Calculated properties

According to r2SCAN, Pd8Al2Ge in Immm has a ⟨q_Bader⟩(Pd) of -0.54 e, a ⟨q_Bader⟩(Al) of 1.90 e and a ⟨q_Bader⟩(Ge) of 0.49 e.
At the r²SCAN+rVV10 level, La3BiO in Pm-3m shows a ⟨q_Bader⟩(La) of 1.08 e, a ⟨q_Bader⟩(Bi) of -1.76 e and a ⟨q_Bader⟩(O) of -1.48 e.
According to r2SCAN, TlY(AsO4)2 in I-4m2 has a ⟨q_Bader⟩(Tl) of 1.84 e, a ⟨q_Bader⟩(Y) of 2.34 e, a ⟨q_Bader⟩(As) of 2.82 e and a ⟨q_Bader⟩(O) of -1.23 e.
At the r2SCAN level, La2Pt2O5 in P4_2/m shows a ⟨q_Bader⟩(La) of 2.12 e, a ⟨q_Bader⟩(Pt) of 0.75 e and a ⟨q_Bader⟩(O) of -1.15 e.
At the r2SCAN level, MnCo2 in Fd-3m shows a ⟨q_Bader⟩(Mn) of 0.63 e and a ⟨q_Bader⟩(Co) of -0.32 e.
At the r²SCAN+rVV10 level, Bi3AuSe2 in P-3m1 shows a ⟨q_Bader⟩(Bi) of 0.75 e, a ⟨q_Bader⟩(Au) of -0.77 e and a ⟨q_Bader⟩(Se) of -0.73 e.
At the r²SCAN+rVV10 level, BaMgTe2 in Pnma shows a ⟨q_Bader⟩(Ba) of 1.42 e, a ⟨q_Bader⟩(Mg) of 1.62 e and a ⟨q_Bader⟩(Te) of -1.52 e.
At the r2SCAN level, NaTlCd2O4 in I4/mmm shows a ⟨q_Bader⟩(Na) of 0.86 e, a ⟨q_Bader⟩(Tl) of 1.50 e, a ⟨q_Bader⟩(Cd) of 1.25 e and a ⟨q_Bader⟩(O) of -1.22 e.